First-principles data

formula; space group; case; theory; remark; substitution energy [eV]
Y₄CuSeS₂; P2/m; Te_Se, site fraction 1/4; r²SCAN+SOC; doubtful: it includes the strain energy of another functional's geometry; 1.4
Zr₅Pb₃Se; P6₃/mcm; Te_Se, site fraction 1/4; r2SCAN meta-GGA; -; 1.7
rocksaline MgMoN₂; -; Ca_Mg, site fraction 1/8; HSE06 hybrid DFT; doubtful: it includes the strain energy of another functional's geometry; 0.6
hexagonal GaTe; P63/mmc; Mg substituting for Te, 1 in 16; r²SCAN+D3(BJ); -; 2.5
TiMoB₄; P6/mmm; C_B, site fraction 1/16; GGA-PBEsol; -; 2.1
Y₂BiO₂; I4/mmm; Hf_Y, site fraction 1/10; AM05; doubtful: it includes the strain energy of another functional's geometry; 1.0
CaPdRuGe₂; I4̄m2; Pt_Pd, site fraction 1/5; r²SCAN+rVV10+SOC; -; -0.3
CaLaBi₆; P4/mmm; As_Bi (next to 8 Bi and 4 Ca), site fraction 1/24; r²SCAN+SOC; doubtful; 0.0
MgCd₂Zn₃Se₆; Cm; Sb_Cd (site 2 of 2), site fraction 1/6; GGA-PBEsol; doubtful; 2.4
TaW₃; P4/mmm; Ti_W (next to 8 W), site fraction 1/24; GGA-PBEsol; -; -0.1
Sr₂AgCu₃P₄; C222; Au_Cu (5-fold site), site fraction 1/9; r2SCAN meta-GGA; -; 0.3
L10 AuCu; P4/mmm; Si substituting for Cu, 1 in 16; r²SCAN+SOC; -; 0.6
wurtzstannite Cu₂ZnSnS₄; -; Cd_Zn, site fraction 1/4; MACE-MPA-0 (machine-learned potential); -; 0.4
BaTiO₃; C222₁; Sr_Ba (site 1 of 2), site fraction 1/6; AM05; doubtful: it includes the strain energy of another functional's geometry; 0.1
Hf3GeCN; P-3m1; Si substituting for Ge, 1 in 6; GGA-PBEsol; -; 0.1
Ca2AgSi3; Fmmm; As substituting for Si (site 2 of 2), 1 in 12; r²SCAN-L; doubtful: it includes the strain energy of another functional's geometry; -0.2
La₆GeAs₃S₂; P1̄; P_As (site 2 of 2), site fraction 1/9; PET-OMat-S (machine-learned potential); -; -0.1
Ti2InN; P63/mmc; Sn substituting for In, 1 in 8; optB88-vdW; doubtful: it includes the strain energy of another functional's geometry; 0.0
Ta7Mo; C2/m; Hf substituting for Ta (next to 8 Ta), 1 in 28; rMS-RPBEl; doubtful: it includes the strain energy of another functional's geometry; 0.4
Cd₅Hg₃Se₄Te₄; Pm; Zn_Hg (site 1 of 3), site fraction 1/6; DFT-LDA; doubtful: it includes the strain energy of another functional's geometry; -0.7
RbAgHgSe₂; C2/m; Cd_Ag, site fraction 1/6; r²SCAN+rVV10; -; -0.2
YSc3Cu4; P4/mmm; Hf substituting for Sc (site 1 of 3), 1 in 12; PET-OMat-S (machine-learned potential); -; 0.4
W₄C₃; I4/mmm; Si_C (site 2 of 2), site fraction 1/15; SG4; doubtful: it includes the strain energy of another functional's geometry; 3.1
A15 Mo₃Ge; Pm3̄n; In_Ge, site fraction 1/8; rev-vdW-DF2; doubtful: it includes the strain energy of another functional's geometry; 1.3